Computed values

V3Mn3Si2 (R32, #155) | r²SCAN | theoretical density: 6.45 g cm⁻³ | energy above the convex hull of competing phases: 33 meV per atom | energy of cohesion: 4.52 eV atom⁻¹ | DOS at EF: 0.65 per eV per atom
Cu3AuIn4Te8 (P1) | r2SCAN+rVV10 | flatness of the minimum-surface-energy crystal shape: 1.05 | Wulff area fraction of the main facet family: 14 % | sphericity of the equilibrium crystal shape: 0.924
YNi3Si2 (100) surface (C2/m, #12) | r²SCAN | surface energy σ: 1.79 J/m^2
Hf2Pt3 (I4/mmm, #139) | r²SCAN | elongation of the equilibrium morphology: 1.14 | flatness of the minimum-surface-energy crystal shape: 1 | Wulff area fraction of the main facet family: 30.8 % | weighted surface energy of the Wulff shape: 1.86 J/m^2 | 5 nm particle formation energy: -0.922 eV atom⁻¹ | sphericity of the equilibrium crystal shape: 0.95